Simulation summary

SiHCl3 adsorbed on Rh(211) by rev-vdW-DF2 (remark: some starts fell apart, so it may be short-lived) => minimum bond length from adsorbed-species chlorine to surface rhodium 2.50 Å, length of the longest Cl-Si bond within the adsorbed species 2.09 Å, Si–H bond distance in the adsorbate 1.49 Å